Computed values

Q: What does DFT (PBEsol) give for La–Ga co-doped polar o-phase ZrO₂ (Pca2_1) with La on 3.12% and Ga on 3.12% of cation sites, compensated by vacancies on 1.56% of O sites (no applied stress, one quasirandom Zr₃₀LaGaO₆₃ supercell, single-domain homogeneous reversal by way of the T phase (P4_2/nmc)) (remark: not checked against measurements)?
A: The switching barrier is 23.7 meV per formula unit, the energy of the reversed state relative to the start, with the dopants left in place is 16.6 meV per formula unit and the spontaneous polarization (half the charge switched along c) is 48.0 μC/cm².

Task: estimate the binary-encounter-Bethe (BEB) theory on Hartree-Fock orbitals with an ωB97M-V threshold result for gaseous RuF2(CO)2 (name: dicarbonyldifluororuthenium) (remark: not checked against measurements; Hartree-Fock's electronic state may differ from DFT's; a ground state's spin is unsure).
Answer: electron-impact ionization rate coefficient (Maxwellian electrons, kT = 2 eV) 9e-17 m³/s, electron-impact ionization rate coefficient (Maxwellian electrons, kT = 3 eV) 8.9e-16 m³/s, electron-impact ionization rate coefficient (Maxwellian electrons, kT = 5 eV) 7.4e-15 m³/s and electron-impact ionization rate coefficient (Maxwellian electrons, kT = 10 eV) 5.1e-14 m³/s

Q: What does optB86b-vdW on r²SCAN geometries give for Zn_N in tungsten nitride (WN) (Pm3̄m) (remark: not checked against measurements)?
A: The solution energy (against bulk Zn and N2) is 3.49 eV.

Task: estimate the HSE06 on r²SCAN geometries result for a Zn atom (neighbours O at 1.93, 1.94 and 2.06 Å; nearest metal Zn at 2.86 Å; 1.97 Å from the defect) at an O vacancy (charge +1; the missing O was bonded to 1 Ga and 2 Zn; nearest metals Ga at 1.8 Å, Zn at 2.0 Å, Zn at 2.2 Å, Zn at 3.0 Å and Ga at 3.6 Å) in low-density a-InGaZnO₄ (ρ = 5.24 g/cm³) (remark: not checked against measurements; a learned potential made the glass; the isotropic part lacks core polarization; this form is never the stable one in HSE06).
Answer: isotropic ⁶⁷Zn hyperfine coupling 134 MHz, principal ⁶⁷Zn hyperfine value (smallest in size) 126 MHz, principal ⁶⁷Zn hyperfine value (middle in size) 129 MHz and principal ⁶⁷Zn hyperfine value (largest in size) 146 MHz